DFT results

Formula, Space group, Method, Result
BaRh4Sb12, Im-3, r²SCAN+rVV10, Ba 5p electron count per atom (filled states) 6.0; occupied Ba 5p band center relative to the Fermi level -14.74 eV; Rh 4d electron count per atom (filled states) 8.4; occupied Rh 4d band center relative to the Fermi level -3.50 eV; Sb 5s electron count per atom (filled states) 1.7; occupied Sb 5s band center relative to the Fermi level -10.11 eV
KCmS4, P4/nbm, HSE06, computed lowest direct bandgap 2.74 eV; bandgap calculated with spin–orbit coupling (SOC) 2.05 eV